Calculated properties

LDA run on A-type Gd₂O₃, (0001) surface, 17.5 Å thin film finished: total magnetic moment per atom = 2.80 μ_B/atom
SCAN run on hexagonal ZrHf₅O₆ (P6̄, no. 174) finished: density of states N(E) averaged over approximately E_F ± 0.4 eV = 0.044 states/eV per atom
r2SCAN run on rhombohedral Bi₆In₁₂Ag (R3̄, no. 148), (101̄1) surface, 16.2 Å thin film finished: density of states N(E) averaged over approximately E_F ± 0.2 eV = 0.434 states/eV per atom
M06-SX run on triclinic In₇PAs₄Sb₂ (P1, no. 1), neutral As-on-Sb antisite defect (site 1 of 2), supercell size: 28 atoms finished: computed max. energy gap near E_F = 0.237 eV, computed E_gap (HOMO-LUMO) = 0.237 eV